First-principles data

Q: What does HSE06 on r²SCAN+rVV10 geometries give for (Si, C)-codoped zb-AlN (Si on 2.08% of cation sites, C on 2.08% of anion sites) (stress-free, one quasi-random Al47SiCN47 cell) (remark: not checked against measurements)?
A: The valence band offset relative to the wurtzite phase (anion-aligned) is 0.02 eV and the CBM offset from the wurtzite phase with alignment at the anions is -1.34 eV.

Task: estimate the HSE06 on r²SCAN+rVV10 geometries result for zb-ZnO:In with In on 8.33% of cation sites and compensating cation vacancies on 4.17% (stress-free, one quasi-random Zn42In4O48 cell) (remark: not checked against measurements).
Answer: valence band offset relative to the wurtzite phase (anion-aligned) -0.01 eV and CBM offset from the wurtzite phase with alignment at the anions -0.14 eV